First-principles data

Fe_Se in free-standing monolayer 2H-WSe2 was studied in rev-vdW-DF2 (remark: such values missed their lab check), where its transition level above valence band (+1/0) equals 0.53 eV, its transition level below conduction band (+1/0) equals 1.07 eV, its transition level relative to the vacuum level (+1/0) equals -4.78 eV, its transition level above valence band (0/-1) equals 1.52 eV, its transition level below conduction band (0/-1) equals 0.08 eV and its transition level relative to the vacuum level (0/-1) equals -3.79 eV.